Computed values

formula & case & method & remark & result \\
\hline
reaction MoHCp(CO)3* → MoH(cyclo[CCHCHCHCH])(CO)3* + H* on Mo(110) precovered with 1.7 (Cp) per nm² & periodic surface cell of 1.75 square nanometres & harmonic transition-state theory on RPBE//rev-vdW-DF2 & an adsorbed state may be short-lived; it may split as it lands; the barrier may be too high, as the path starts above the reactants' lowest state; may be too fast, as any rise to the separated fragments isn't counted & log10 of the forward rate constant in s⁻¹ (200 °C) -6.8; log10 of the forward rate constant in s⁻¹ (300 °C) -3.2; log10 of the forward rate constant in s⁻¹ (400 °C) -0.7 \\
Ir(CH2CHCH2)(CO)3(ads) → Ir(CH2CCH2)(CO)3(ads) + H(ads) on Ir(111) at a NH precoverage of 5.6 nm⁻² & periodic surface cell of 1.61 square nanometres & harmonic transition-state theory on r2SCAN+rVV10//rev-vdW-DF2 & the same calculation in rev-vdW-DF2 missed its lab check on clean surfaces' barriers; a bond is so stretched that an adsorbate may be little more than its pieces; a ligand is bound by another atom than usual; the layer rearranges into a higher form than its reference, and a lower one may exist; an adsorbed state may be short-lived; the layer has a lower arrangement that the search missed; the search may have missed a lower arrangement of the layer; may be too fast, as any rise to the separated fragments isn't counted & log10 of the forward rate constant in s⁻¹ (200 °C) 11.4; log10 of the forward rate constant in s⁻¹ (300 °C) 11.7; log10 of the forward rate constant in s⁻¹ (400 °C) 11.9 \\
reaction Rh(EtCp)(cod)* → Rh(EtCp)* + cod* on Rh(111) precovered with 10.2 H per nm² & 1.57 nm² cell, cod: 1,5-cyclooctadiene & harmonic transition-state theory on optB88-vdW//rev-vdW-DF2 & the same calculation in rev-vdW-DF2 missed its lab check on clean surfaces' barriers; DFT didn't follow the whole path; may be too fast, as any rise to the separated fragments isn't counted & log10 of the forward rate constant in s⁻¹ (200 °C) -0.5; log10 of the forward rate constant in s⁻¹ (300 °C) 1.9; log10 of the forward rate constant in s⁻¹ (400 °C) 3.6 \\
decomposition of HCOOH* to HCOO* + H* over Ru(10-15) in the presence of coadsorbed cyclopentadienyl (Cp) at 1.8 nm⁻² & periodic surface cell of 1.69 square nanometres & harmonic transition-state theory on optB88-vdW//rev-vdW-DF2 & the same calculation in rev-vdW-DF2 missed its lab check on clean surfaces' barriers & log10 of the forward rate constant in s⁻¹ (200 °C) 12.0; log10 of the forward rate constant in s⁻¹ (300 °C) 12.4; log10 of the forward rate constant in s⁻¹ (400 °C) 12.6; log10 of the backward rate constant in s⁻¹ (300 °C, per site at unit coverages) -1.7 \\
AlH(CH3)2* → Al(CH3)2* + H* on Ru-precovered, Al-terminated RuAl(100) (22.3 Ru/nm²) & periodic surface cell of 1.07 square nanometres & harmonic transition-state theory on rev-vdW-DF2 & this method missed its lab check on clean surfaces' barriers; a bond is so stretched that an adsorbate may be little more than its pieces; the program warned about an electronic state; an adsorbed state may be short-lived; it may split as it lands; the layer has a lower arrangement that the search missed; the layer is metastable & log10 of the forward rate constant in s⁻¹ (200 °C) 13.0; log10 of the forward rate constant in s⁻¹ (300 °C) 13.1; log10 of the forward rate constant in s⁻¹ (400 °C) 13.1 \\
dissociation of adsorbed SiFI2 into adsorbed SiFI and adsorbed I on the Si-terminated (021) surface of ZrSi2 (c < a < b setting) & - & harmonic transition-state theory on rev-vdW-DF2 & this method missed its lab check on barriers & log10 of the forward rate constant in s⁻¹ (200 °C) 10.7; log10 of the forward rate constant in s⁻¹ (300 °C) 11.1; log10 of the forward rate constant in s⁻¹ (400 °C) 11.3; log10 of the backward rate constant in s⁻¹ (300 °C, per site at unit coverages) 2.7 \\
reaction Cu(hfac)(cod)* → Cu(cyclo[CH2CH2CHCHCH2CHCHCH])(hfac)* + H* on Al-terminated θ-CuAl2(001) precovered with 1.6 hfac per nm² & 1.83 nm² cell, cod: 1,5-cyclooctadiene, hfac: hexafluoroacetylacetonate & harmonic transition-state theory on RPBE//rev-vdW-DF2 & the surface itself rearranges; the layer rearranges into a higher form than its reference, and a lower one may exist; an adsorbed state may be short-lived; it may split as it lands; the barrier may be far too high, as the path may not begin at the reactant's lowest pose; the barrier may be too low, as DFT didn't follow the whole path; may be too fast, as any rise to the separated fragments isn't counted; the reactant is unbound in this method, so this means little & log10 of the forward rate constant in s⁻¹ (200 °C) -2.2; log10 of the forward rate constant in s⁻¹ (300 °C) 0.6; log10 of the forward rate constant in s⁻¹ (400 °C) 2.6 \\
the reaction CH2CHCHC* → CHCHCHC* + H* on Al/Cu-terminated η2-CuAl(001) (axes b < c < a) & - & harmonic transition-state theory on RPBE//rev-vdW-DF2 & - & log10 of the forward rate constant in s⁻¹ (200 °C) 2.3; log10 of the forward rate constant in s⁻¹ (300 °C) 4.2; log10 of the forward rate constant in s⁻¹ (400 °C) 5.5; log10 of the backward rate constant in s⁻¹ (300 °C, per site at unit coverages) 7.3 \\